DFT results

At the PBEsol on HSE06 geometries level, O on N's site next to Ti on Al's site in wurtzite AlN (P63mc) (charge 0, spin 1, about Cs symmetry, nucleus: Al with 4 N at 1.85 to 1.92 Å, 2.98 Å from the atom with the most spin, mean of 2 alike) (remark: the isotropic part lacks core polarization) shows a ²⁷Al Fermi contact coupling A$_{iso}$ of 9.11 MHz and a b(²⁷Al) = (A$_{∥}$ − A$_{iso}$)/2 of 0.44 MHz.
At the PBEsol on HSE06 geometries level, the $\mathrm{C_{O}}$–$\mathrm{F_{O}}$ center in alpha-Al$_{2}$O$_{3}$ (R-3c, rhombohedral) (charge +1, spin 1, about C1 symmetry, nucleus: Al with 5 O at 1.82 to 2.09 Å and 1 C at 2.10 Å, 2.1 Å from the atom with the most spin) (remark: the ground state is unsure; the isotropic part lacks core polarization) shows a ²⁷Al Fermi contact coupling A$_{iso}$ of 32.5 MHz and a b(²⁷Al) = (A$_{∥}$ − A$_{iso}$)/2 of 5.14 MHz.
At the hybrid DFT (HSE06) level, the $\mathrm{Al_{Hf}}$–$\mathrm{C_{O}}$ center in ordered Hf$_{0.5}$Zr$_{0.5}$O$_{2}$ (Pc, monoclinic) (polar orthorhombic phase, Hf and Zr in alternate (001) planes, charge 0, spin 1/2, on the O site with 2 Hf and 1 Zr at a mean 2.11 Å, about C1 symmetry, nucleus: Al with 3 O at 1.77 to 1.85 Å and 1 C at 1.93 Å, part of the defect, 1.93 Å from the atom with the most spin) (remark: the isotropic part lacks core polarization) shows a ²⁷Al Fermi contact coupling A$_{iso}$ of -48.6 MHz and a b(²⁷Al) = (A$_{∥}$ − A$_{iso}$)/2 of 1.85 MHz.
At the hybrid DFT (HSE06) level, the $\mathrm{Al_{Si}}$–$\mathrm{H_{i}}$ center in zircon-type HfSiO$_{4}$ (charge +1, spin 1/2, about C1 symmetry, nucleus: Al with 4 O at 1.68 to 1.81 Å, part of the defect, 1.81 Å from the atom with the most spin) (remark: the isotropic part lacks core polarization) shows a ²⁷Al Fermi contact coupling A$_{iso}$ of -20.7 MHz and a b(²⁷Al) = (A$_{∥}$ − A$_{iso}$)/2 of 1.47 MHz.
According to DD-PBE0 on HSE06 geometries, the $\mathrm{Al_{Zr}}$–$\mathrm{Al_{Zr}}$ center in monoclinic ZrO$_{2}$ (P2$_{1}$/c, monoclinic) (charge -1, spin 1/2, about C1 symmetry, nucleus: Al with 6 O at 1.88 to 2.01 Å, part of the defect, 1.92 Å from the atom with the most spin) (remark: this charge is never the stable one; the isotropic part lacks core polarization) has a ²⁷Al Fermi contact coupling A$_{iso}$ of -20.5 MHz and a b(²⁷Al) = (A$_{∥}$ − A$_{iso}$)/2 of 1.05 MHz.